DFT (r2SCAN) run on titanium nickel germanide (TiNiGe) (Pnma), (101) slab, no spin finished: WF = 4.14 eV
DFT (r2SCAN) run on MgZrAs2 (P-3m1), (10-10) surface finished: WF = 5.06 eV
r²SCAN+rVV10 run on Ta2WAu2 (I4/mmm), (107) surface finished: WF = 4.82 eV
DFT (r2SCAN) run on Y-Cu compound YCu (Cmcm), (010) slab finished: WF = 3.03 eV
DFT (r2SCAN) run on LaNiGa2 (Cmcm), (110) surface, no spin finished: WF = 3.05 eV
r²SCAN+rVV10 run on niobium molybdenum telluride (Nb5MoTe4) (Cmmm), (010) slab finished: WF = 3.95 eV
DFT (r2SCAN) run on barium metal (Ba) (Im-3m), (211) slab finished: WF = 2.31 eV; vs lab value: Ba (Im-3m): work function = 2.5 eV (approximate value, photoelectric)
DFT (r2SCAN) run on yttrium iron silicide (YFe3Si2) (P6/mmm), (21-31) slab finished: WF = 3.82 eV
DFT (r2SCAN) run on ScAg3Hg2 (C2/m), (101) surface finished: WF = 4.07 eV
DFT (r2SCAN) run on cobalt nickel boride (CoNiB) (P4/mbm), (112) slab finished: WF = 4.64 eV
DFT (r2SCAN) run on Hf2V3Re (P63/mmc), (11-22) surface finished: WF = 3.87 eV
DFT (r2SCAN) run on Mg-Pd compound MgPd4 (P213), (210) slab finished: WF = 4.39 eV
DFT (r2SCAN) run on copper gold silicide (Cu5Au4Si) (Cmmm), (151) slab finished: WF = 5.01 eV
DFT (r2SCAN) run on Zr2MoMnGe2 (P-4m2), (111) surface finished: WF = 4.35 eV
DFT (r2SCAN) run on ScPt5Ge (P4/mmm), (001) surface finished: WF = 4.84 eV
DFT (r2SCAN) run on YPd4AgHg (Cmmm), (010) surface finished: WF = 4.56 eV
r²SCAN+rVV10 run on Pt-Cu compound Pt2Cu (Pnma), (013) slab finished: WF = 5.52 eV
DFT (r2SCAN) run on Fe2Al (P-3m1), (10-11) surface finished: WF = 4.05 eV
DFT (r2SCAN) run on La-Cu-Ag compound LaCu4Ag (F-43m), (110) slab finished: WF = 3.48 eV
DFT (r2SCAN) run on molybdenum zinc silicide (Mo2ZnSi2) (P4/mbm), (221) slab finished: WF = 4.73 eV
DFT (r2SCAN) run on Zr-Ga compound ZrGa (Cmcm), (111) slab finished: WF = 4.29 eV
DFT (r2SCAN) run on Mg2Sn7Te10 (P-3m1), (0001) surface finished: WF = 6.27 eV
r²SCAN+rVV10 run on lanthanum bismuth selenide (La3Bi2Se) (P-3m1), (10-13) slab finished: WF = 3.10 eV
DFT (r2SCAN) run on silver mercury cadmium telluride (AgHgCdTe3) (C2/m), (11-2) slab finished: WF = 5.11 eV